Simulation summary

According to r2SCAN+rVV10, polar orthorhombic (Pca21) HfO2 with Sc on 3.12% of the cation sites and H on 1.56% of the anion sites (fully relaxed, one Hf31ScO63H SQS, uniform shift-across (SA) switching path through Pbcm, O passing through the cation planes) has an average displacement of the anions with respect to the cations of 0.694 Å and a Z* of an anion averaged over its travel of -2.01 e.